compound	system	functional	remark	result
baddeleyite-type HfO2	substitutional As impurity at the Hf site, total magnetization (μB): 0 for q = +1, 1 for q = 0	HISS	one charge is never the lowest (negative U); from an extrapolated curve; such barriers missed their lab check, and real ones can be far lower	classical capture barrier from the configuration-coordinate curves (electron capture at charge +1) 0.10 eV
reaction Ru(EtCp)(dmpd)* + O* → Ru(EtCp)* + CH3C(CH2)CHC(CH3)CH2O* on Ru(0001)	dmpd: 2,4-dimethylpentadienyl	r²SCAN+rVV10//rev-vdW-DF2	the same calculation in rev-vdW-DF2 missed its lab check; an adsorbed state has a lower form, perhaps behind a barrier; the path may rise further; a lower path, on which other bonds change too, may exist; only an estimate, as no saddle converged	activation barrier from the separately adsorbed reactants 1.46 eV